First-principles data

InGaZnO4 (amorphous, quench rate = 270 K/ps), O atom (bonded to 1 In, 1 Ga and 2 Zn at 1.88 to 2.39 Å), melt-quench model no. 5, without defects by HSE06 on r2SCAN geometries (remark: such values missed their lab check; a learned potential made the glass) → C_Q(¹⁷O) -1.15 MHz